Calculations on InGaAl3N5 (No. 160) with r²SCAN yield a m_h* (harmonic average over directions) of 0.719 m₀. Calculations on TiW3CN3 (No. 156) with PET-OMat-S (machine-learned potential) yield a compression modulus of 322 GPa. Calculations on SnGeO4 (No. 14) (+0.5% biaxial strain in the (001) plane) with PET-OMat-S (machine-learned potential) yield a V/N of 11.2 A^3/atom. With EAM (force field), we obtain for sigma-Ta2Al (-0.5% uniaxial strain along [110]) an E_strain of 0.171 meV/atom and a uniaxial stress (tension positive) of -0.623 GPa. Calculations on ReAu2Cl6 (R-3) with LDA (remark: not the ground state; doubtful) yield a lowest q = 0 optical phonon frequency ν_opt (minus sign if imaginary) of 32.63 cm^-1. Calculations on PtPdNi2Ge4 (No. 6) with LDA yield a V/N of 14.4 A^3/atom. With PBEsol+D3(BJ), we obtain for B3PAsSb (No. 156) a m_e* of 0.31 m₀. With PBEsol, we obtain for V4GaSe8 (No. 216) (on the lattice of V4GaS8) a density of states N(E) averaged over approximately E_F ± 0.4 eV of 0.635 states/eV per atom. With PBEsol, we obtain for TaNbO4 (No. 47) (+1% uniaxial strain along [010]) a V/N of 11.7 A^3/atom. With SevenNet-0 (machine-learned potential), we obtain for Ga2AlP3 (Cc) a V/N of 20.9 A^3/atom. Calculations on SbB2As3 (P-6m2) (+1% biaxial strain in the (0001) plane) with PBE+D3(BJ) yield a unit-cell parameter a of 3.476 Å, a c-axis length of 24.26 Å, a mass density of 4.817 g/cc and a lattice strain Δd/d_0 of the (0001) planes of -0.194 %. With PBEsol, we obtain for B2NP (No. 160) (+1.6% uniaxial strain along [0001]) a mean lateral strain ε_lat of -0.243 %.